1. V_O with 2 N substituting for 2 adjacent O, near the amorphous HfO2/amorphous In3GaZn2O8 interface, 0.1 Å into the a-HfO2 from interface 1: TASK (remark: one site in one model; shallow levels aren't counted; the defect moves or rebonds away from this site; includes a wider rearrangement of the stack) stable charge with the Fermi level at the VBM of amorphous In3GaZn2O8 4 e, stable charge with the Fermi level at the CBM of amorphous In3GaZn2O8 0.00 e